Formula	Symmetry	Case	Theory	Moment within spheres of topmost atoms (U) [μB]
orthorhombic UPdGe (101) surface	Pnma	outermost layer U₂PdGe, subsurface PdGe	r2SCAN meta-GGA	2.55